First-principles data

We ran r²SCAN on Zr substituting for Rh at the Σ5 (310)[001] symmetric tilt grain boundary in CsCl-type RhAl (substituting on the most compressed Rh site, one solute atom per 0.84 nm²) (remark: not checked against measurements) and found that its segregation energy from a substitutional site in bulk RhAl (negative if bound) is -0.53 eV. When the gas-phase abstraction Rh(EtCp)(cod) + H → Rh(cyclo[C(CH2CH2)CHCHCHCH])(cod) + H2 (cod: 1,5-cyclooctadiene) is calculated with ωB97X-D3(BJ), the activation entropy at 298 K and 1 bar (from separated reactants, doublet path) is -97.1 J/(mol K) and the zero-point contribution to the activation enthalpy (from separated reactants, doublet path) is -6.7 kJ/mol. When the gas-phase formation of AlH(CH3)Br and CH4 from AlH(CH3)2 and HBr by protonolysis is calculated with ωB97M-V//ωB97X-D3(BJ), the Eckart tunneling factor at the highest transition state (100 °C) is 1.2, the Eckart tunneling factor at the highest transition state (200 °C) is 1.1, the Eckart tunneling factor at the highest transition state (300 °C) is 1.1 and the Eckart tunneling factor at the highest transition state (400 °C) is 1. We ran HSE on Rh_Si in beta-Si3N4 (P63/m) (charge -1, spin 1, about C1 symmetry, nucleus: Si with 4 N at 1.66 to 1.76 Å, 2.91 Å from the atom with the most spin) (remark: the isotropic part lacks core polarization) and found that its isotropic ²⁹Si hyperfine coupling a is -3.77 MHz and its axial ²⁹Si hyperfine coupling b (A∥ = a + 2b) is 0.51 MHz. When Cu(P(CH3)3)Cp adsorbed on Al-terminated θ-CuAl2(001) precovered with 6.0 C2H5 per nm² (periodic surface cell of 1.83 square nanometres) is calculated with rev-vdW-DF2 (remark: the search may have missed a lower arrangement of the layer), the Cu-P bond length within the adsorbate is 2.11 Å, the C-P bond length within the adsorbate is 1.84 Å, the longest Cu-C bond length within the adsorbate is 2.21 Å and the C-C bond length within the adsorbate is 1.43 Å. We ran RPBE on r²SCAN geometries on lithium diffusion via vacancies in hexagonal V2AlC (P63/mmc) (replacing aluminum, with an aluminum-site vacancy as its partner) (remark: not checked against measurements; activation energies built on it missed their lab check) and found that its migration barrier (within the (001) plane) is 0.79 eV and its top of the highest hop in which the guest moves (above the lowest guest-vacancy pair) is 0.77 eV. We ran HSE06 on r²SCAN geometries on BAs (F-43m) with Mg replacing 1.56% of the B atoms (5.7×10²⁰ cm⁻³) (periodically repeated neutral dopants, lattice constants fixed at the undoped r2SCAN values, no SOC) (remark: not checked against measurements) and found that its shift of the valence band edge on doping (aligned at the host's cores) is 0.217 eV, its spectral weight kept by the valence band edge is 76 %, its share of the valence band edge on Mg is 1.8 %, its shift of the conduction band edge on doping (aligned at the host's cores) is 0.033 eV, its spectral weight kept by the conduction band edge is 97 % and its share of the conduction band edge on Mg is 0.3 %. When HCHO* on Rh(111) bearing 2.5 pre-adsorbed N,N′-dimethylacetamidinate (Me-amd) ligands per nm² (1.57 nm² cell, Me-amd: N,N'-dimethylacetamidinate) is calculated with r²SCAN+rVV10//rev-vdW-DF2 (remark: the same calculation in rev-vdW-DF2 missed its lab check on clean surfaces; the slab's lower magnetic state isn't used; the clean surface's cell may differ in width), the change in adsorption energy from the clean surface (positive if weaker) is -0.08 eV.